DFT results

[HSE06+D3] orthorhombic NaCa2NTe [Imma, No. 74]: enthalpy of formation = -1.18 eV/atom
[HSE06+D3] hexagonal Ga2SeS [P63mc, No. 186]: calculated Eg (direct) = 2.18 eV, calculated fundamental gap including spin–orbit effects = 1.90 eV, theoretical density = 4.67 g/cc, ΔE vs. competing phases = 12 meV atom⁻¹
[r²SCAN] CuV2O5 [Pnma]: enthalpy of formation = -2.18 eV/atom
[r²SCAN] orthorhombic NaWO3 [Cmcm, No. 63]: enthalpy of formation = -2.25 eV/atom
[a search for surface states (r2SCAN)] orthorhombic SrSiO2(OH)2 [Fdd2, No. 43] (remark: a learned potential puts a cut that couldn't be used 0.06 J/m² lower): calculated energy range of the band gap covered by surface states = 0.65 eV, calculated band gap narrowing due to occupied surface states = 0.33 eV, calculated intrusion of empty surface bands into the bulk gap = 0.31 eV
[r2SCAN+rVV10] monoclinic terbium sesquibromide [C2/m, No. 12]: bulk modulus K = 30 GPa
[r2SCAN+rVV10] rhombohedral MgCdZn3Se5 [R3m, No. 160]: theoretical density = 4.98 g/cc, ΔE vs. competing phases = 27 meV atom⁻¹, cohesion energy = 3.08 eV/atom
[r2SCAN+U] triclinic Ca4V2O9 [P-1, No. 2]: cell volume per atom = 15.2 Å^3/atom